Calculated properties

second intermediate in the aqueous cleavage of the B-O bond of B(OH)2-OSi(OH)3 (a cluster model of borosilicate glass) by HF, 2 further explicit waters, etchant at 1 mol/L, associative path; at this point: adduct
functional: ωB97M-V/SMD//B3LYP-D4
WBI of the B–O bond to the leaving group: 0.51
charge of the central B in Knizia's intrinsic atomic orbital scheme: 0.97 e
IAO charge on the leaving O: -0.78 e
Wiberg bond order of the new B–F bond: 0.74